Calculated properties

rhombohedral ordered In0.2Al0.8As0.2Sb0.8 (R3m, No. 160), +1.5% [11-20] uniaxial strain, lateral dimensions fixed by r²SCAN -> energy relative to the unstrained cell 2.023 meV/atom, uniaxial stress, positive in tension 1.460 GPa
trigonal TaW3C2N2 (P3m1, No. 156) by rev-vdW-DF2 (remark: doubtful: it includes the strain energy of another functional's geometry) -> formation energy -0.34 eV per atom